Calculated properties

ZrS₂, 2D form; DFT-LDA; average distance from each atom to its closest neighbor: 2.535 Å; geometric thickness (center to center of the outermost atoms): 2.888 Å; a-axis lattice constant: 3.609 Å; average Zr-site bond length (6 nearest neighbors): 2.535 Å